Task: estimate the DFT (PBEsol) result for Rh4NiAgAl6 in C2/m.
Answer: formation energy -0.8 eV/atom

Task: estimate the DFT (LDA) result for Y3MnAl3SiGe in P-6 (ferromagnetically ordered) (remark: doubtful: it includes the strain energy of another functional's geometry).
Answer: formation energy -0.7 eV/atom